When an In atom (bonded to 5 O; 3.50 Å from the defect) at an O vacancy (charge +2; the missing O was bonded to 3 In; nearest metals In at 2.1 Å, In at 2.6 Å, In at 3.4 Å, In at 3.5 Å and In at 3.5 Å) in amorphous In-Zn-O with In:Zn = 2:1 is calculated with HSE06 on r2SCAN geometries (remark: such values missed their lab check, which had only other elements; a learned potential made the glass), the ¹¹⁵In NMR quadrupolar coupling parameter C_Q is -219 MHz.
When *CH₃N → *CH₃ + *N over Ru(101̄1) is calculated with harmonic transition-state theory on RPBE//rev-vdW-DF2, the log10 of the forward rate coefficient in s⁻¹ at 200 °C is -4.5, the log10 of the forward rate coefficient in s⁻¹ at 300 °C is -1.3, the log10 of the forward rate coefficient in s⁻¹ at 400 °C is 1.0 and the log10(k_rev/s⁻¹) at 300 °C, per site at unit coverages is -2.4.